DFT results

crystal	space group	theory	DOS within ~0.2 eV of EF [states/eV per atom]	GH [GPa]	Hill-averaged Young's modulus [GPa]	elastic stiffness constant C11 [GPa]	elastic stiffness constant C12 [GPa]	elastic stiffness constant C13 [GPa]
La-Pd-Ga-Al compound LaPdGa₂Al₄	P4/mmm	DFT-PBEsol	0.235	53.92	136.2	173.2	39.29	68.96